Calculated properties

The reaction O-H* + Hf(NMe2)4 → O-Hf(NMe2)3* + HNMe2 (Hf(NMe2)4 = tetrakis(dimethylamido)hafnium) at a full inhibitor layer of ethanol (bound by EtOH + OH* → C2H5O* + H2O; 3.4 per nm²) on OH-terminated a-MoO3 (4.1 OH/nm²) as a model for molybdenum native oxide (1.46 nm² cell) was studied in HSE06-D3(BJ)//r²SCAN+rVV10 (remark: not checked against measurements; from a constrained structure, not a true saddle; its electronic state is in doubt; may be too low, as electrons probably enter the slab's coarsely sampled conduction band; one patch of a glass that a learned potential made), where its apparent barrier (transition state vs. separated reactants) equals -0.84 eV and its activation barrier from the adsorbed state equals 0.87 eV. NbIr (Pmma) (r2SCAN structure, axes b < c < a) was studied in r2SCAN, where its average Fermi velocity equals 5.37 ×10⁵ m/s. Within ωB97M-V//PBE0-D3(BJ), the gas-phase reaction GeMe3(CF3) → GeMe3 + CF3 is found to have a bond dissociation enthalpy (BDE) at 298 K of 348.9 kJ/mol, a reaction Gibbs free energy at 298 K and 1 bar of 294 kJ/mol, a reaction Gibbs free energy at 500 K and 1 bar of 256 kJ/mol and a reaction Gibbs free energy at 700 K and 1 bar of 219 kJ/mol. the gas-phase dissociative ionization e⁻ + GaHMe2 → GaMe2 + H⁺ + 2 e⁻ was studied in PBE0-D3(BJ)//ωB97X-D3(BJ) (remark: not checked against measurements), where its thermochemical threshold Eth(0 K) equals 16.92 eV. Within r²SCAN on rescaled PBEsol geometries, a free-standing 1.2 nm thick (110) film of CoAl (Pm-3m) (6 atomic layers, with 8.9 O atoms/nm² adsorbed in an ordered layer on the top face) is found to have a DOS(EF) normalised by the number of atoms in the conductor of 0.476 states/(eV atom). Ru on C's site in 4H-SiC (P63mc) (on the 2a site with 4 Si neighbours at a mean 1.89 Å) was studied in HSE06, where its most positive stable charge state equals 2 e. An O atom (bonded to 3 In and 1 Zn; 3.82 Å from the defect) at interstitial H (charge -1; as H on metal; nearest metals Zn at 1.6 Å, Zn at 1.8 Å, Ga at 2.6 Å, Zn at 2.7 Å and In at 3.2 Å) in InGaZnO4 (amorphous) was studied in HSE06 on r²SCAN geometries (remark: such values missed their lab check; a learned potential made the glass; usually not the lowest form at this charge; the sign means little, as η is near 1), where its ¹⁷O quadrupolar coupling constant C_Q equals 2.35 MHz. Within rev-vdW-DF2, an ordered monolayer of the thiol C18H38S (R-SH → RS* + H*, R = octadecyl, H* on a surface anion) on bare AlN(10-10) (4.32 molecules per nm², 2 per cell) is found to have a total number of gauche linkages in the tails of 0 per cell, an average number of bonds anchoring the adsorbate to the surface of 1.5 per molecule and an average length of the bonds between the molecule's sulfur and surface aluminum of 2.39 Å. the gas-phase dissociative ionization e⁻ + SiH2(PH3) → SiH2 + PH3⁺ + 2 e⁻ was studied in CCSD(T)//ωB97X-D3(BJ) (remark: not checked against measurements), where its thermochemical threshold Eth(0 K) equals 10.75 eV. Within transition-state theory on ωB97M-V//r²SCAN+rVV10, the reaction O-H* + Hf(MeCp)2Me(OMe) → O-Hf(MeCp)2Me* + MeOH (Hf(MeCp)2Me(OMe) = methoxo(methyl)bis(methylcyclopentadienyl)hafnium) on hydroxylated monoclinic ZrO2(-111) facet bearing 4.5 bridging OH groups per square nanometer (1.33 nm² cell, gas at 10 Pa) (remark: r2SCAN+rVV10 missed its lab check on sticking probabilities; a lower path may exist; includes a rearrangement of the surface) is found to have a kB T² d ln k/dT for the reaction from the adsorbed state at 250 °C of 0.72 eV and a log10 k_fwd (k_fwd in s⁻¹, adsorbed reactant) at 250 °C of 6.6. polar orthorhombic (Pca21) HfO2 with Sc on 3.12% of the cation sites and F on 1.56% of the anion sites (stress-free, one quasi-random Hf31ScO63F cell, single domain, axis 1 the long one and 3 along the polarization as counted from fluorite) was studied in HSE06 (remark: not checked against measurements), where its elastic modulus C44 equals 98 GPa, its elastic modulus C55 equals 91 GPa and its elastic modulus C66 equals 133 GPa. Within optB88-vdW//r²SCAN+rVV10, the reaction [C5H7O2]* + HfCp2Cl2 → Cl* + [C5H7O2]Hf(C5H5)2Cl* (HfCp2Cl2 = dichlorobis(cyclopentadienyl)hafnium) at a full inhibitor layer of acetylacetone (enol) (bound by Hacac → C5H7O2* + ½ H2; 2.7 per nm²) on bare Cu(111) surface (1.48 nm² cell) (remark: not checked against measurements; a product has no bond to the surface, and might desorb) is found to have a reaction energy to the adsorbed products, relative to the separated reactants of -1.64 eV. The removal of one surface atom as SiI(g) on H-passivated Si(111) (one H per top Si atom) in which 5.2 H/nm² have been swapped for I (1.15 nm² cell) was studied in r²SCAN+rVV10 (remark: not checked against measurements; an upper bound), where its lowest removal energy found among the sites, with any ligands supplied by the surface equals 6.18 eV. the splitting of Zn(OH)(H2O)2-OZn(OH)(H2O)2 at the Zn-O linkage by aqueous NH3 etchant (cluster model for IGZO, ITO and other In, Ga, Zn or Sn oxides) (3 further explicit waters, etchant at 1 mol/L, a path on which the metal first binds the new group) was studied in ωB97M-V/SMD//B3LYP-D4 (remark: this method missed its lab check; includes the metal's uptake of water; the metal may hold too few waters; forms with a further bridge, which can be much lower, were left out), where its ΔGRC relative to isolated reactants (T = 25 °C) equals 0.3 kJ/mol, its free energy of the Zn–N bond-forming transition state TS1 relative to the isolated reactants at 25 °C equals 17.2 kJ/mol, its free energy at 25 °C of the intermediate with the bond unbroken and a new non-aqua ligand on the metal centre, relative to the isolated reactants equals -32.0 kJ/mol, its G_rel(TS2) at 25 °C (Zn–O bond rupture, isolated reactants = 0) equals 4.1 kJ/mol and its product-complex free energy at 25 °C, referenced to the free reactants equals -17.0 kJ/mol. Within r²SCAN+rVV10, the reaction P (adatom) + As (top layer) → P (top layer) + As (adatom) (incorporation of an adatom) on clean AlAs (110) (1.36 nm² cell) (remark: not checked against measurements) is found to have a ΔE_inc (negative if favourable) of -0.24 eV. an O vacancy with added 2 H near the interface of amorphous Al2O3 on bixbyite In2O3(001) (5.2 Å into the amorphous Al2O3 from interface 1) was studied in HSE06 (remark: one site in one model; shallow levels aren't counted; the passivant doesn't stay bonded at the defect; includes a wider rearrangement of the stack), where its ground-state defect charge q for εF at the valence-band maximum of In2O3 (bixbyite) equals 4 e and its stable defect charge at EF − E_VBM = Eg in bixbyite In2O3 equals 2 e.